formula; space group; system; functional; remark; surface energy σ [J m⁻²]
alpha-PbO2-type SnO2 (100); -; 4.8-Å-thick slab; MACE-MPA-0+D3(BJ) (machine-learned potential); -; 1.78
Mo1 Ni1 P2 (11-20); P63/mmc; 8.3-Å-thick slab; DFT-PBE; doubtful: it includes the strain energy of another functional's geometry; 1.91